Simulation summary

When an Ca atom inserted into amorphous HfO<sub>2</sub> (total charge +2, sample mean over the set of cells) is calculated with r²SCAN+rVV10 on r²SCAN geometries (remark: not checked against measurements; a learned potential made the glass; a lower path may be missing), the effective migration barrier over 10 Å, measured from the lowest site is 4.00 eV.

We ran LAK on r²SCAN geometries on an O atom (bonded to 2 Ga and 1 Zn; 2.79 Å from the defect) at an O vacancy (charge 0; the missing O was bonded to 2 Ga and 1 Zn; nearest metals Ga at 1.2 Å, Ga at 1.6 Å, Zn at 2.1 Å, Zn at 2.8 Å and Ga at 3.2 Å) in amorphous Ga-Zn oxide (Ga:Zn = 1:1) (remark: such values missed their lab check; a learned potential made the glass) and found that its C_Q(¹⁷O) is 4.10 MHz.

We ran DFT-r2SCAN on an extra F atom in amorphous W64B20N16 (mean over cells, without zero-point energy) (remark: not checked against measurements; a most stable site has a host atom moved to another place, and a lower one may have been missed; a site's energy may be too low, if the glass itself settled; a cell of the glass isn't fully settled; a learned potential made the glass) and found that its solution energy E<sub>s</sub> per dissolved atom at the energetically preferred site, from F<sub>2</sub> gas is -2.59 eV.

When interstitial Ge in CaF2 (Fm-3m) (in the lowest form on its migration path) is calculated with DFT-r2SCAN (remark: depends on the cell's size; not checked against measurements), the ΔV<sub>rel</sub> (q = +2, E<sub>F</sub> = E<sub>V</sub>) is 23.0 Å³ and the relaxation volume (charge state +2, electron reservoir at the CBM) is 44.5 Å³.

When GaSb (space group F-43m) doped with 5.5×10²⁰ cm⁻³ Te occupying 3.12% of the Sb sublattice (neutral dopants in a periodic supercell, lattice constants fixed at the undoped r2SCAN+rVV10 values, without SOC) is calculated with DFT-r2SCAN (remark: the same calculation in HSE06 missed its lab check; the sampled k-points may miss some valleys), the E<sub>F</sub> − E<sub>V</sub> is 1.036 eV, the blue shift of the absorption edge is 0.579 eV, the optical effective mass of the conduction electrons is 0.175 m_0 and the intraband plasma frequency is 2.08 eV.

When an In atom (bonded to 5 O; 3.68 Å from the defect) at an O vacancy holding one H (charge +1; as H on metal; the missing O was bonded to 4 Zn; nearest metals Zn at 1.9 Å, Zn at 2.0 Å, Zn at 2.1 Å, Zn at 3.1 Å and Zn at 3.1 Å) in a-InZnO (In:Zn = 1:5) is calculated with DFT-r2SCAN (remark: not checked against measurements; a learned potential made the glass; without the cell's charged background, about 0.2 eV higher per unit of positive charge; with the core hole its sign may differ), the initial-state contribution to the In 1s binding energy shift from the average over In atoms in the defect-free film is 0.12 eV and the initial-state contribution to the In 1s binding energy shift, referenced to the same atom with no defect present is -0.14 eV.

When an O atom (bonded to 2 In and 2 Ga at 1.91 to 2.33 Å) in a-InGaO (In:Ga = 1:5) (defect-free, melt-quenched sample 5) is calculated with DFT-r2SCAN (remark: such values missed their lab check; a learned potential made the glass), the C_Q(¹⁷O) is 2.74 MHz and the EFG asymmetry parameter η is 0.49.

We ran HISS on a triply Ge-backbonded Ge dangling-bond defect with additional Cl close to where GeO<sub>2</sub> meets the (001) face of germanium (at a depth of 1.4 Å in the Ge from interface 2) (remark: one site in one model; shallow levels aren't counted; a lower structure may be missing) and found that its stable charge q for E<sub>V</sub> ≤ E<sub>F</sub> ≤ E<sub>C</sub> of Ge is 0.00 e.

We ran PBEsol on HSE06 geometries on the N<sub>i</sub>–S<sub>C</sub> complex in 4H-SiC (4H polytype, charge 0, spin 1/2, on the hexagonal site of C, about C1 symmetry, nucleus: Si with 4 C at 1.88 to 1.89 Å and 1 Si at 2.63 Å, 2.63 Å from the atom with the most spin) (remark: this charge is never the stable one) and found that its spin-up minus spin-down electron count in the atom's Voronoi cell is 0.050 electrons.

When the H<sub>i</sub>–Ga<sub>Al</sub> complex in α-Al<sub>2</sub>O<sub>3</sub> (R-3c) (spin magnetic moments of 1 and 0 μB in charge states -2 and -3, respectively, metastable in charge state -2) is calculated with HISS (remark: it has rearranged away from the named sites; the pair isn't bound at some charges; such values missed their lab check), the optical ionization energy (vertical) for electron detrapping from charge -3 is 3.48 eV and the vertical emission energy for recombination of a valence band hole with the defect in charge state -3 is 5.97 eV.

When the He<sub>i</sub> defect in tetragonal Ta (P4<sub>2</sub>/mnm) (preferred site, He(g) reference state) is calculated with r²SCAN+rVV10 on rescaled r²SCAN geometries (remark: not checked against measurements), the solution energy without ZPE correction is 3.14 eV and the ΔE<sub>sol</sub> (with r2SCAN ZPE correction) is 3.22 eV.

We ran r²SCAN+rVV10 on the band of the umbrella of CH3 bonded to N (6 modes per cell) at the reacting site after the step Ge-O-H* + Hf(NMe2)4 → Ge-O-Hf(NMe2)3* + HNMe2 (earlier: GeCl4 binds at O-H and loses Cl as HCl, then H2O replaces the grafted group's Cl with OH, releasing HCl (three times)) on α-cristobalite SiO2(101) with 4.9 single silanols per nm² (1.6 nm² cell) (remark: not checked against measurements; the product may have lower forms) and found that its infrared intensity per cell for polarization perpendicular to the surface is 1.8 km/mol.

When an F atom (in F3S; bonded to S, and to Hf of the surface; F-S 1.82 Å, F-surface Hf 2.25 Å) of reacted SF4 (split into F3S (on Hf and O) and F (on Hf)) on pristine monoclinic HfO<sub>2</sub>(-111) (adsorbed at an areal density of 0.76/nm²) is calculated with r²SCAN ΔSCF on r²SCAN+rVV10 geometries (remark: not checked against measurements; other products may be lower), the F 1s binding energy shift with respect to the mean F bonded to S in the free SF<sub>4</sub> molecule (4 atoms) is -2.80 eV, the F 1s initial-state CLS relative to the F bonded to S in the free SF<sub>4</sub> molecule, mean of 4 such atoms is -0.61 eV and the ΔBE_final(F 1s) vs. F bonded to S in gas-phase SF<sub>4</sub>, averaged over 4 atoms of this kind is -2.19 eV.

When the aqueous oxidation of the Si-Si bond of SiF-Si across the dimer of a nine-atom cage cut from Si(100) and capped with H (a cluster model of silicon) by HO2⁻ (1 M etchant, +3 explicit H2O, multi-step oxidation) is calculated with ωB97M-V/SMD//B3LYP-D4 (remark: this method missed its lab check; rough, as its top isn't a saddle), the in vacuo electronic energy contribution to the free energy of activation at 25 °C is -68.9 kJ/mol, the implicit solvation contribution to the free energy barrier at 25 °C is 41.7 kJ/mol, the zero-point component ΔE<sub>ZPE</sub> of the Gibbs activation energy at 25 °C is 2.1 kJ/mol, the thermal enthalpy component of the free energy barrier at 25 °C is 3.1 kJ/mol and the entropic contribution (−TΔS‡) to the Gibbs free energy of activation at 25 °C is 48.1 kJ/mol.

When the reaction Cu(hfac)2* → Cu(CF3C(O)CC(CF3)O)(hfac)* + H* on Al-terminated θ-CuAl2(001) precovered with 2.7 C2H5 per nm² (1.83 nm² cell, hfac: hexafluoroacetylacetonate) is calculated with rev-vdW-DF2 (remark: this method missed its lab check on clean surfaces' barriers; the surface itself rearranges; a lower path, on which other bonds change too, may exist; it binds differently on the clean surface; further bonds break past the saddle), the transition-state energy relative to that on the clean surface, both referenced to the gas phase is 0.99 eV.

We ran CCSD(T)//ωB97X-D3(BJ) on the gas-phase dissociative ionization e⁻ + SnMe2(tBu) → SnMe2⁺ + tBu + 2 e⁻ (remark: not checked against measurements) and found that its reaction threshold energy from thermochemistry at 0 K is 9.13 eV.

When the gas-phase protolysis Ti(N(CH3)2)3Cp + N2H4 → Ti(N(CH3)2)3(NH2NH) + CpH is calculated with ωB97M-V//ωB97X-D3(BJ) (remark: this method missed its lab check on activation energies; part of the path wasn't followed, so the barrier may be higher), the activation enthalpy at 298 K relative to the separated reactants on the singlet surface is 85.7 kJ/mol.

When the reaction 2 NiCp(NO)(g) + 15/2 Al(CH3)2Cl(g) → Ni2Al3(s) + 2 AlCp(g) + 5/2 AlCl3(g) + 2 CO(g) + 3 H2(g) + N2(g) + 13 CH3(g) is calculated with ωB97M(2) with measured sublimation enthalpies and rev-vdW-DF2's formation energy of the solid (remark: the same calculation in ωB97M-V missed its lab check), the ΔH<sub>rxn</sub>(298 K) is 21.24 eV.

We ran DFT (LDA) on HfO<sub>2</sub> in the tetragonal P42/nmc structure with La replacing 6.25% of the cations, charge-balanced by vacancies on 1.56% of the O sites (lattice-matched to the polar phase's (001) plane under 0% biaxial strain, own minimum-energy orientation, cation disorder from a single Hf<sub>30</sub>La<sub>2</sub>O<sub>63</sub> SQS) (remark: not checked against measurements; the tetragonal cell is distorted, and is tetragonal only on average) and found that its one third of the trace of the optical dielectric tensor is 5.13.

We ran r²SCAN with half a core hole on an O atom (neighbours Ga at 1.86 Å (which has 4 O), Ga at 1.92 Å (5 O), In at 2.13 Å (5 O)) in amorphous 1:3:2 indium-gallium-zinc oxide (no defects, quench #7, broadening = 1 eV, energy calibrated to expt. ZnO peak) (remark: not checked against measurements; a learned potential made the glass) and found that its cross-section at the top of the only O K-edge NEXAFS peak is 1.95 Mb.

We ran optB88-vdW on rev-vdW-DF2 geometries on an ordered monolayer of the amine C4H11N (R-NH2 → RNH2*, R = butyl) on clean Ir(111) (1-molecule cell, 3.93 molecules/nm²) (remark: this kind of calculation missed its lab check; such changes were mostly too negative; noisy by about 0.05 eV) and found that its WF shift vs. uncoated substrate is -3.08 eV.

We ran ωB97M-V with measured sublimation enthalpies and rev-vdW-DF2's formation energy of the solid on MoO<sub>2</sub>Br<sub>2</sub>(g) + (8/3) SiH<sub>3</sub>CH<sub>3</sub>(g) ⟶ MoSi<sub>2</sub>(s) + (2/3) SiBr<sub>3</sub>CH<sub>3</sub>(g) + 2 CO(g) + 7 H<sub>2</sub>(g) (remark: this method missed its lab check) and found that its ΔH<sub>rxn</sub>(298 K) is -0.41 eV.

We ran rev-vdW-DF2 on the reaction Co(tmeda)Cl2* → Co(CH3N(CH2)CH2CH2N(CH3)CH3)Cl2* + H* on Si-terminated CoSi2(111) precovered with 6.1 Co per nm² (1.49 nm² cell, tmeda: tetramethylethylenediamine) (remark: this method missed its lab check on clean surfaces' barriers; an adsorbed state may be short-lived; the barrier may be too high, as the path starts above the reactants' lowest state) and found that its E<sub>a</sub> from the adsorbed reactant is 0.86 eV.

We ran DFT-r2SCAN on a Ga atom (bonded to 4 O; to 5 O without the defect; 2.52 Å from the defect) at an O vacancy (charge +2; the missing O was bonded to 2 In, 1 Ga and 1 Zn; nearest metals In at 2.3 Å, In at 2.5 Å, Ga at 2.5 Å, Zn at 2.5 Å and In at 3.3 Å) in amorphous 1:2:1 indium-gallium-zinc oxide (remark: such values missed their lab check; a learned potential made the glass) and found that its ⁷¹Ga NMR quadrupolar coupling parameter C_Q is 13.6 MHz and its EFG asymmetry parameter η is 0.66.

When the reaction SiCl4 → SiCl3* + Cl* (dissociative adsorption) on clean Cu(111) (lateral cell area of 0.88 nm²) is calculated with transition-state theory on r²SCAN+rVV10 (remark: this method missed its lab check on barriers), the log10(k/s⁻¹) from the adsorbed state at 300 °C is 6.3 and the log10(k/s⁻¹) from the adsorbed state at 400 °C is 7.3.

We ran r²SCAN on HSE06 geometries on the Mg<sub>Ga</sub>–Fe<sub>Ga</sub> complex in β-Ga<sub>2</sub>O<sub>3</sub> (C2/m) (charge 0, spin 2, on the Ga site with 6 O at a mean 2.00 Å and the Ga site with 6 O at a mean 2.00 Å, about C1 symmetry, nucleus: O with 2 Ga at 1.87 to 1.99 Å and 1 Fe at 1.89 Å, 1.89 Å from the atom with the most spin) (remark: in a test radical the isotropic part was over 25% off the all-electron value) and found that its ¹⁷O isotropic hyperfine coupling constant is -10.7 MHz and its ¹⁷O dipolar hyperfine coupling T (A∥ = a<sub>iso</sub> + 2T) is -2.54 MHz.

We ran LC-ωPBE-D3(BJ)/SMD//B3LYP-D4 on H<sub>3</sub>PO<sub>4</sub> attack on an Al(OH)<sub>2</sub>(H<sub>2</sub>O)-OAl(OH)<sub>2</sub>(H<sub>2</sub>O) cluster representing Al<sub>2</sub>O<sub>3</sub> with Al–O bond rupture in aqueous medium (3 additional explicit water molecules, 1 M etchant, pathway in which the metal first binds the incoming group) (remark: this method missed its lab check; includes the metal's uptake of water; the metal may hold too few waters; forms with a further bridge, which can be much lower, were left out) and found that its Gibbs free energy of the reactant complex relative to the separated reactants at 25 °C is -45.9 kJ/mol, its Gibbs free energy change at 25 °C from the separated reactants to transition state 1 (Al-O bond-forming step) is -24.6 kJ/mol, its ΔG of TS2 vs. separated reactants (Al–O cleavage, 25 °C) is -16.2 kJ/mol and its G<sub>rel</sub> of the product complex (25 °C, reference: infinitely separated reactants) is -57.5 kJ/mol.

When the reaction Ti(CH3)2Cp2* + H* → Ti(CH3)Cp2* + CH4* on N/Ti-terminated TiN(100) is calculated with harmonic transition-state theory on optB88-vdW//rev-vdW-DF2 (remark: the same calculation in rev-vdW-DF2 missed its lab check on barriers), the common logarithm of the rate constant of the forward reaction in s⁻¹ per site, at 200 °C and unit coverages is 1.9, the common logarithm of the rate constant of the forward reaction in s⁻¹ per site, at 300 °C and unit coverages is 3.8, the common logarithm of the rate constant of the forward reaction in s⁻¹ per site, at 400 °C and unit coverages is 5.1 and the log10 of the reverse rate constant in s⁻¹ at 300 °C, per site at unit coverages is -9.4.

We ran HSE06 on r²SCAN geometries on an O atom (bonded to 1 Ga and 2 Zn at 1.86 to 1.89 Å) in amorphous 1:3:6 indium-gallium-zinc oxide (defect-free, melt-quenched sample 8) (remark: such values missed their lab check; a learned potential made the glass) and found that its C_Q(¹⁷O) is 5.01 MHz.

We ran HSE06 + one-dimensional multiphonon theory on the V<sub>La</sub> defect in rhombohedral AlLaO<sub>3</sub> (total magnetization (μB): 2 for q = -1, 1 for q = -2) (remark: the carrier changes its orbital on the way; from an extrapolated curve; near or past the s-wave limit, so it only shows fast capture; such values missed their lab check badly, and real capture can be far faster) and found that its direct nonradiative multiphonon hole capture cross section at T = 300 K, initial charge state -2 is 5.2e-14 cm², its direct nonradiative multiphonon hole capture cross section at T = 150 K, initial charge state -2 is 7.6e-14 cm², its direct nonradiative multiphonon hole capture cross section at T = 450 K, initial charge state -2 is 4e-14 cm², its hole capture coefficient C<sub>p</sub> at 300 K by direct multiphonon capture, initial charge state -2 is 3.7e-07 cm³/s and its thermal activation energy of σ<sub>p</sub> near 300 K, hole capture by the defect in charge state -2 is -0.01 eV.

We ran r²SCAN on HSE06 geometries on Ga on Zr's site next to N on O's site in monoclinic ZrO2 (P21/c) (charge +3, spin 1/2, on the O site with 3 Zr at a mean 2.09 Å, about C1 symmetry, nucleus: Ga with 4 O at 1.86 to 1.97 Å and 1 N at 1.94 Å, part of the defect, 1.94 Å from the atom with the most spin) and found that its ⁶⁹Ga quadrupole coupling constant is 29.8 MHz and its spin-up minus spin-down electron count in the atom's Voronoi cell is 0.015 electrons.

When an O atom (of a hydroxyl; neighbours In at 2.13 Å (which has 6 O), In at 2.16 Å (6 O); H at 0.985 Å; 0.98 Å from the defect) at interstitial H (charge +1; as a hydroxyl; nearest metals In at 2.5 Å, In at 2.6 Å, In at 2.7 Å, In at 2.7 Å and Ga at 3.2 Å) in a-InGaO (In:Ga = 2:1) (spectrum broadened by 1 eV, photon energies calibrated using the experimental ZnO peak) is calculated with r²SCAN with a full core hole (remark: such values missed their lab check; a learned potential made the glass), the photon energy at which the O K-edge absorption cross section first reaches 0.25 Mb is 533.05 eV, the absorption-weighted mean photon energy ⟨E⟩ at the O K edge from 528 to 548 eV is 539.29 eV and the position of the only O K-edge absorption peak is 537.5 eV.